| compound | symmetry | case | functional | remark | N(E) within ~0.4 eV of E$_{F}$ [states/eV per atom] |
|---|---|---|---|---|---|
| Ta$_{5}$Nb$_{5}$C$_{2}$N$_{3}$ | #156 | - | HSE06 | - | 0.329 |
| 1T-niobium(IV) selenide | #164 | point defect Sr$_{Nb}$, 1 in 9 | rVV10 | - | 0.534 |
| PdW$_{15}$ intermetallic | #166 | close pair | HSE06 | - | 0.385 |
| NbMoS$_{2}$Se$_{2}$ | #2 | neutral point defect V$_{Nb}$, 24-atom cell | v2-sregTM | doubtful: the average over energy may be far from the value at the Fermi level itself, and can even change the other way | 0.425 |
| cobalt palladium selenide Co$_{4}$PdSe$_{8}$ | #119 | - | r2SCAN+rVV10 | - | 0.510 |
| hafnium tantalum selenide Hf$_{3}$TaSe$_{8}$ | #164 | - | r2SCAN+rVV10 | - | 0.241 |
| In$_{6}$GaSn$_{2}$ intermetallic | #12 | neutral point defect Ga$_{In}$ (next to 9 In and 2 Sn), 27-atom cell | r2SCAN | - | 0.441 |
| tin molybdenum selenide SnMoSe$_{4}$ | #8 | - | r2SCAN+rVV10 | - | 0.456 |